First-principles data

1. beta-Si3N4 (P63/m), -1.6% biaxial strain in the (0001) plane: DFT-PBEsol strain energy 9.294 meV/atom, mean in-plane stress σ∥ (positive = tensile) -9.011 GPa
2. rock-salt YN, -0.8% uniaxial strain along [110]: RPBE strain energy 0.827 meV/atom, σ (uniaxial, tension positive) -2.221 GPa
3. K3NbO8 (I-42m, tetragonal), +3.6% biaxial strain in the (100) plane, other dimensions held: MACE-MPA-0 (machine-learned potential) strain energy 8.908 meV/atom, mean in-plane stress σ∥ (positive = tensile) 2.298 GPa
4. GeSiCSn (R3m, rhombohedral), +2% uniaxial strain along [0001], other dimensions held: MACE-MPA-0 (machine-learned potential) strain energy 3.553 meV/atom, σ (uniaxial, tension positive) 2.843 GPa
5. MoSeTe (P-6m2, hexagonal), +2.25% biaxial strain in the (0001) plane: rev-vdW-DF2 strain energy 12.04 meV/atom, mean in-plane stress σ∥ (positive = tensile) 3.681 GPa
6. Li3VO4 (Pnma, orthorhombic), -3% uniaxial strain along [001]: PET-OMAD-S+D3(BJ) (machine-learned potential) strain energy 1.009 meV/atom, σ (uniaxial, tension positive) -0.944 GPa
7. SiC (P3m1, trigonal), -1.5% biaxial strain in the (0001) plane: GFN1-xTB (tight binding) strain energy 8.015 meV/atom, mean in-plane stress σ∥ (positive = tensile) -7.759 GPa
8. NbMo3C2N2 (P3m1, trigonal), +1.6% uniaxial strain along [11-20]: MACE-MPA-0 (machine-learned potential) strain energy 3.392 meV/atom, σ (uniaxial, tension positive) 6.423 GPa
9. α-cristobalite SiO2 (P41212, tetragonal), +3.6% biaxial strain in the (001) plane, other dimensions held: DFT-PBEsol strain energy 5.296 meV/atom, mean in-plane stress σ∥ (positive = tensile) 1.793 GPa
10. MgInAlO4 (Imma, orthorhombic), -2.25% biaxial strain in the (001) plane: DFT-PBEsol strain energy 8.145 meV/atom, mean in-plane stress σ∥ (positive = tensile) -5.126 GPa
11. AuCd-type MoIr, +1% uniaxial strain along [010]: SevenNet-0 (machine-learned potential) strain energy 1.066 meV/atom, σ (uniaxial, tension positive) 2.058 GPa
12. Bi2Se3 (Pnma, orthorhombic), -2.4% biaxial strain in the (010) plane, other dimensions held: MACE-MPA-0+D3(BJ) (machine-learned potential) strain energy 9.225 meV/atom, mean in-plane stress σ∥ (positive = tensile) -2.349 GPa
13. ordered Mg0.75Zn0.25O (R-3m, rhombohedral), +1% uniaxial strain along [11-20]: DFT-PBE strain energy 0.753 meV/atom, σ (uniaxial, tension positive) 2.435 GPa
14. ZrSnO4 (P-3m1), -0.75% biaxial strain in the (0001) plane: DFT (LDA) strain energy 2.013 meV/atom, mean in-plane stress σ∥ (positive = tensile) -3.321 GPa
15. IrCoNi2Si4 (Pm, monoclinic), +1.2% biaxial strain in the (001) plane: PET-MAD-S 1.6 (machine-learned potential) strain energy 3.349 meV/atom, mean in-plane stress σ∥ (positive = tensile) 3.509 GPa
16. TiSiO4 (Cmmm, orthorhombic), +2% uniaxial strain along [001]: DFT (LDA) strain energy 5.049 meV/atom, σ (uniaxial, tension positive) 8.971 GPa
17. O3-NaScO2 (R-3m), -2.4% uniaxial strain along [0001]: DFT-PBE strain energy 3.751 meV/atom, σ (uniaxial, tension positive) -3.906 GPa
18. ordered Sn0.5Ge0.5 (R-3m, rhombohedral), +1.5% biaxial strain in the (0001) plane: GFN1-xTB (tight binding) strain energy 4.478 meV/atom, mean in-plane stress σ∥ (positive = tensile) 1.685 GPa
19. Si2C3 (I-4m2), +3.6% shear strain between [110] and [001]: DFT-PBE strain energy 8.944 meV/atom, shearing stress 8.327 GPa
20. CaFe2O4 (Cmcm, orthorhombic), +2% uniaxial strain along [001], other dimensions held: DFT-PBEsol (remark: doubtful) strain energy 1.965 meV/atom
21. ScCl3 (R-3, rhombohedral), +1.5% biaxial strain in the (0001) plane: PET-OMat-S+D3(BJ) (machine-learned potential) strain energy 2.101 meV/atom, mean in-plane stress σ∥ (positive = tensile) 0.848 GPa
22. Ti8N5 (P-4m2, tetragonal), -0.75% biaxial strain in the (100) plane: GFN1-xTB (tight binding) strain energy 0.663 meV/atom, mean in-plane stress σ∥ (positive = tensile) -1.589 GPa
23. wurtzite GaSb (P63mc, hexagonal), -1% biaxial strain in the (10-10) plane: DFT-PBEsol strain energy 2.063 meV/atom, mean in-plane stress σ∥ (positive = tensile) -1.094 GPa
24. ordered Sn0.4Ge0.3Si0.3 (Imm2, orthorhombic), +1.5% uniaxial strain along [001]: GFN1-xTB (tight binding) strain energy 0.855 meV/atom, σ (uniaxial, tension positive) 0.714 GPa
25. ordered AgTa0.5Nb0.5O3 (R3, rhombohedral), +3.6% biaxial strain in the (0001) plane, other dimensions held: DFT-PBEsol strain energy 30.71 meV/atom, mean in-plane stress σ∥ (positive = tensile) 10.47 GPa
26. ordered InP0.5As0.5 (R3m, rhombohedral), +3% uniaxial strain along [11-20], other dimensions held: DFT-PBEsol strain energy 7.516 meV/atom, σ (uniaxial, tension positive) 2.955 GPa
27. HfZrTiSe6, sheet, -0.75% biaxial strain in its plane: DFT-PBEsol strain energy 0.835 meV/atom, mean normal membrane stress (tension positive) -0.234 N/m
28. AlB3Sb4 (P-43m, cubic), +4.5% shear strain between [001] and [110]: B3PW91 (remark: doubtful: it includes the strain energy of another functional's geometry) strain energy 10.02 meV/atom
29. ordered Hf0.75Ti0.25S2 (P2/m, monoclinic), +1.5% biaxial strain in the (001) plane: PET-OMAD-S+D3(BJ) (machine-learned potential) strain energy 4.229 meV/atom, mean in-plane stress σ∥ (positive = tensile) 2.291 GPa
30. Ge2BiSb3Te8 (Pm, monoclinic), -2% biaxial strain in the (001) plane: rev-vdW-DF2 strain energy 5.724 meV/atom, mean in-plane stress σ∥ (positive = tensile) -1.461 GPa
31. ordered Si0.5Ge0.5 (P-3m1, trigonal), +2.4% biaxial strain in the (0001) plane, other dimensions held: PET-OMat-S (machine-learned potential) strain energy 14.05 meV/atom, mean in-plane stress σ∥ (positive = tensile) 4.024 GPa
32. wurtzite ZnO (P63mc, hexagonal), +3% biaxial strain in the (0001) plane: Tersoff (force field) strain energy 14.57 meV/atom, mean in-plane stress σ∥ (positive = tensile) 6.503 GPa